DFT results

Crystal & Space group & System & Theory & Result \\
\hline
Co-Pd-Cu compound CoPd12Cu6 & R-3, #148 & - & r2SCAN & mean Bader basin volume (Co) 10.9 Å³; mean Bader basin volume (Pd) 15.3 Å³; mean Bader basin volume (Cu) 11.3 Å³ \\
GeAs2 & Pbam, #55 & - & r2SCAN+rVV10 & band centre from the valence band top (filled shells, As 4p) -3.14 eV \\
Ag2MnSnTe4 (silver manganese tin telluride) & Pmn21, #31 & 119Sn Mössbauer spectroscopy & r2SCAN+rVV10 & isomer shift against CaSnO3 or SnO2 (Sn) 1.93 mm/s; quadrupole splitting (Sn) -0.14 mm/s; field gradient Vzz (Sn) 1.58 ×10²¹ V/m²; field gradient's asymmetry (Sn) 0.71 \\
Sr2NbVO6 (strontium niobium vanadium oxide) & I4/m, #87 & - & r2SCAN+U & energy above hull 0.0 meV/atom; density 5.54 g/cm³ \\
Y3Mg3Pd2Cu & P-62m & - & r2SCAN & absorption of a small sphere in water (400 to 700 nm) 24 μm²/μm³; absorption of a small sphere in water (700 to 1350 nm) 5.4 μm²/μm³ \\
Ag3CrCl2F6 & C2/m & - & r2SCAN+U & mean Bader basin volume (Ag) 17.4 Å³; mean Bader basin volume (Cr) 6.8 Å³; mean Bader basin volume (Cl) 24.2 Å³; mean Bader basin volume (F) 13.7 Å³ \\
W2CrLi4SbO12 & P1, #1 & - & HSE06 & sizes of the largest moments within atomic spheres (Cr) 2.41 μB \\
Mn-Co-Pt compound MnCo2Pt9 & P4/mmm, #123 & - & r2SCAN & mean Bader charge (Mn) 1.13 e; mean Bader charge (Co) 0.79 e; mean Bader charge (Pt) -0.30 e \\
W6AlSi & Pm-3 & - & r2SCAN & computed band gap with spin-orbit coupling 0.00 eV \\
Zr-Cu-Au-Al compound Zr2CuAu3Al2 & P3m1, #156 & - & r2SCAN & elastic constant (C11) 221 GPa; elastic constant (C12) 114 GPa; elastic constant (C13) 105 GPa; elastic constant (C33) 225 GPa; elastic constant (C44) 61.0 GPa; elastic constant (C14) -0.9 GPa \\
Na2CdUBr8 (sodium cadmium uranium bromide) & P2/m, #10 & - & r2SCAN+U & electron density of states mass 7.5 m_e; effective density of conduction states at 300 K 5.2e+20 per cm³; distance to the next conduction band of its spin 0.00 eV; distance to the conduction bottom of the other spin 1.01 eV; hole mass 12 m_e; hole density of states mass 6.5 m_e \\
Sr2Pt2In & Immm & - & r2SCAN & bulk modulus 71 GPa \\